Simulation summary

The reaction O-H* + SiHCl3 → O-SiHCl2* + HCl on methylated a-SiO2 (SiOCH model) with 2.8 Si-CH3 and 1.4 OH per nm² (1.45 nm² periodic slab model) was studied in HSE06-D3(BJ)//r2SCAN+rVV10 (remark: not checked against measurements; one patch of a glass that a learned potential made; the slab may have a lower form), where its energy change of reaction from isolated reactants to adsorbed products equals -0.78 eV, its reaction energy from the separated reactants to the separated products equals -0.52 eV and its product desorption energy equals 0.26 eV.
the reaction Co(Me-amd)* + H* → Co* + HMe-amd* on Co(0001) (HMe-amd: N,N'-dimethylacetamidine, Me-amd: N,N'-dimethylacetamidinate) was studied in r2SCAN+rVV10//rev-vdW-DF2 (remark: this method puts whole depositions too far uphill), where its reaction energy with each species adsorbed separately equals 0.46 eV.
Within optB88-vdW//rev-vdW-DF2, the reaction AlH2(acac)* → AlH(acac)* + H* on Cu(111) (acac: acetylacetonate) (remark: this method puts whole depositions too far uphill) is found to have a reaction energy with each species adsorbed separately of -0.28 eV.
The reaction Si-H* + BCl3 → Si-Cl* + BHCl2 on hydrogen-terminated silicon (110) surface with one H atom on each topmost Si (1.25 nm² periodic slab model) was studied in optB88-vdW//r2SCAN+rVV10 (remark: not checked against measurements), where its energy change of reaction from isolated reactants to adsorbed products equals -0.54 eV, its reaction energy from the separated reactants to the separated products equals -0.25 eV and its product desorption energy equals 0.28 eV.
Within r2SCAN+rVV10, the reaction Si-O + H2 → Si-H + H-O of one molecule with one Si-O bond in methyl-terminated OSG (SiCOH) with Me/Si ≈ 0.33 (Si30C10O55H30 cell) (attack on Si bonded to 4 O, cleaving one typical 1.6 Å bond to O that bridges 2 Si at 164°) (remark: this method missed its lab check on reaction energies; the glass is a bond-switching model) is found to have a reaction energy relative to the gas-phase molecule and the pristine glass (negative = exothermic) of 1.29 eV.
the reaction Ru(C2H5)Cp(CO)* → Ru(C2H5)(CO)* + (Cp)* on Ru(0001) was studied in r2SCAN+rVV10//rev-vdW-DF2 (remark: this method puts whole depositions too far uphill), where its reaction energy with each species adsorbed separately equals -0.74 eV.
the reaction Al(CH3CH(CH3)O)(N(CH3)2)* → Al(N(CH3)2)* + CH3CH(CH3)O* on Al-terminated γ-TiAl(110) was studied in optB88-vdW//rev-vdW-DF2 (remark: this method puts whole depositions too far uphill), where its reaction energy with each species adsorbed separately equals 0.55 eV.
the reaction Ta(CH3O)(NH3)* → Ta(NH3)* + CH3O* on N-terminated ε-TaN(10-11) was studied in rev-vdW-DF2 (remark: this method puts whole depositions too far uphill), where its reaction energy with each species adsorbed separately equals 0.05 eV.
the reaction W((CH3)3CN)2* + O* → W(CH3C(CH2)(CH3)N)((CH3)3CN)* + OH* on W(110) was studied in optB88-vdW//rev-vdW-DF2 (remark: this method puts whole depositions too far uphill; a ligand is bound by another atom than usual), where its reaction energy with each species adsorbed separately equals 0.81 eV.
Within RPBE//rev-vdW-DF2, the elementary step IrCl(CO)2* → Ir(CO)2* + Cl* at the Al/Ir-terminated (110) surface of IrAl (remark: this method puts whole depositions too far uphill) is found to have a reaction energy with each species adsorbed separately of -0.42 eV.
Within rev-vdW-DF2, the bond-breaking step HCN* → CH* + nitrogen adatom on rhodium (111) with a preadsorbed CN density of 2.0 nm⁻² (periodic surface cell of 1.01 square nanometres) (remark: not checked against measurements) is found to have a reaction energy with each species adsorbed separately of -0.70 eV.
Within RPBE//rev-vdW-DF2, the elementary step CHNH2* → CHNH* + H* at the Co/Si-terminated (110) surface of CoSi2 (remark: not checked against measurements) is found to have a reaction energy with each species adsorbed separately of -0.13 eV.
Within r2SCAN+rVV10//rev-vdW-DF2, the reaction SiCl* + H* → HCl* + Si* on Si-terminated C54-TiSi2(111) (remark: not checked against measurements; the surface itself rearranges) is found to have a reaction energy with each species adsorbed separately of 1.12 eV.
the cleavage of adsorbed TiNI into adsorbed TiI and one N adatom on the (N,Ti)-terminated (100) face of TiN was studied in RPBE//rev-vdW-DF2 (remark: this method puts whole depositions too far uphill), where its reaction energy with each species adsorbed separately equals 3.11 eV.
Within RPBE//rev-vdW-DF2, the reaction MoCp2* + O* → Mo(cyclo[CCHCHCHCH])(Cp)* + OH* on Mo(110) (remark: this method puts whole depositions too far uphill) is found to have a reaction energy with each species adsorbed separately of 0.44 eV.
Within rev-vdW-DF2//r2SCAN+rVV10, the ligand transfer F* + AlCl(CH3)2 → CH3* + AlFCl(CH3), which hands CH3 to a top Hf atom (originally bonded to 5 F and 3 O) on fluorinated monoclinic HfO2(-111), with 18.3 F per nm² (1.31 nm² cell) (remark: not checked against measurements; other bonds change too; the starting site has a lower form; the surface is metastable, as it has a lower form) is found to have a reaction energy from the separated reactants to the separated products of 0.39 eV, a ΔE from separated reactants to adsorbed products, prior to desorption of -0.74 eV and a desorption energy (E_des) of the gas-phase product of 1.13 eV.
The reaction [C2H4O]H* + MoO2Cl2 → [C2H4O]MoO2Cl* + HCl at a full inhibitor layer of ethanol (bound by EtOH → C2H5O* + ½ H2; 4.2 per nm²) on bare Pt(111) (1.67 nm² cell) was studied in optB88-vdW//r2SCAN+rVV10 (remark: not checked against measurements; the reference layer relaxed to a lower form), where its energy change of reaction from isolated reactants to adsorbed products equals -0.36 eV.
the reaction CH3NH* → CH3* + NH* on Ni/Si-terminated NiSi(111) was studied in optB88-vdW//rev-vdW-DF2 (remark: not checked against measurements), where its reaction energy with each species adsorbed separately equals -0.93 eV.
Within HSE06-D3(BJ)//r2SCAN+rVV10, the reaction O-H* + HfCl4 → O-HfCl3* + HCl on (0001) surface of wurtzite CoO bearing 5.7 bridging OH groups per square nanometre, representing cobalt native oxide (1.40 nm² periodic slab model) (remark: not checked against measurements; other bonds change too) is found to have an energy change of reaction from isolated reactants to adsorbed products of -2.34 eV, a reaction energy from the separated reactants to the separated products of -1.93 eV and a product desorption energy of 0.41 eV.
The etch step *Ir + *Cl → IrCl(g) (the Ir is an adatom, and takes Cl from the terrace) on Ir(111) with 1.0 Cl per nm² on its terrace (1.02 nm² cell) was studied in RPBE//r2SCAN+rVV10 (remark: not checked against measurements; its electronic state is in doubt; the open-shell product is less sure), where its ΔE_rxn (to separated products) equals 3.45 eV.
AlCl2I(ads) → AlClI(ads) + Cl(ads) on Al-terminated Al3Ta(110) was studied in r2SCAN+rVV10//rev-vdW-DF2 (remark: this method puts whole depositions too far uphill), where its reaction energy with each species adsorbed separately equals 0.51 eV.
Within optB88-vdW//rev-vdW-DF2, the Pt(CO)2* → Pt(CO)* + CO* step on the Si-terminated PtSi(011) surface, indexed with b < a < c (remark: this method puts whole depositions too far uphill) is found to have a reaction energy with each species adsorbed separately of 0.30 eV.
Within r2SCAN+rVV10, the reaction OH* + BuPO3H2 → O2P(OH)Bu* + H2O (BuPO3H2 = butylphosphonic acid) on Mo native oxide, modeled as a-MoO3 with 4.1 OH/nm² (1.46 nm² periodic slab model) (remark: not checked against measurements; one patch of a glass that a learned potential made; the path is probably at a poor site) is found to have an energy change of reaction from isolated reactants to adsorbed products of -1.46 eV, a reaction energy from the separated reactants to the separated products of -0.24 eV and a product desorption energy of 1.22 eV.
cyclo[C(CH2CH3)(SiI)CHCHCHCH]* → EtCp* + SiI* on Si-terminated NiSi2(111) was studied in r2SCAN+rVV10//rev-vdW-DF2 (remark: not checked against measurements), where its reaction energy with each species adsorbed separately equals 0.23 eV.